Calculated properties

When a Zn atom (bonded to 4 O; 2.47 Å from the defect) at interstitial H (charge -1; as a hydroxyl; nearest metals Zn at 2.5 Å, In at 2.8 Å, Ga at 2.9 Å, In at 2.9 Å and Ga at 3.5 Å) in low-density amorphous structure of InGaZnO4 at 4.75 grams per cubic centimetre is calculated with r²SCAN (remark: not checked against measurements; a learned potential made the glass; it may ionize in a larger cell; metals trap two of the electrons, and in HSE06 such forms are almost never as stable as charge +1; includes a lasting rearrangement of the glass; without the cell's charged background, about 0.2 eV higher per unit of positive charge; with the core hole its sign may differ), the initial-state Zn 1s binding energy relative to the average for zinc in the defect-free film is -0.04 eV and the initial-state ΔBE(Zn 1s) vs. the same atom without the defect is 0.13 eV.

We ran r²SCAN on a Zn atom (bonded to 4 O; 3.83 Å from the defect) at interstitial H (charge +1; as a hydroxyl; nearest metals Zn at 2.3 Å, Zn at 2.3 Å, Zn at 2.5 Å, Zn at 2.5 Å and In at 2.6 Å) in amorphous In-Zn oxide (In:Zn = 1:3) (remark: not checked against measurements; a learned potential made the glass; without the cell's charged background, about 0.2 eV higher per unit of positive charge; with the core hole its sign may differ) and found that its initial-state Zn 1s binding energy relative to the average for zinc in the defect-free film is 0.07 eV and its initial-state ΔBE(Zn 1s) vs. the same atom without the defect is 0.02 eV.